HSE06 on r2SCAN geometries predicts that an extra Co atom in amorphous GeS2 (mean over cells' lowest sites) (remark: not checked against measurements; a learned potential made the glass; the guest binds to a flaw of the glass in some cells; charge or spin leaves the guest in some cells) has a transition level above valence band (+2/+1) of 0.16 eV and a transition level above valence band (+1/0) of 0.44 eV.